Calculated properties

gas-phase ligand exchange Zn(C2H5)2 + Al(N(CH3)2)3 → Zn(N(CH3)2)(C2H5) + Al(N(CH3)2)2(C2H5) by ωB97X-D3(BJ) → d(Zn-C) for the reacting bond of reactant 1 1.96 Å, Mayer bond order of the first reactant's reacting zinc–carbon bond 0.97, Hirshfeld charge q_Zn in reactant 1 0.48 e, r(Al-N) for the reacting bond of reactant 2 1.78 Å, Al–N Mayer bond order in the second reactant (reacting bond) 1.11, Hirshfeld (stockholder) charge of aluminum in the second reactant 0.58 e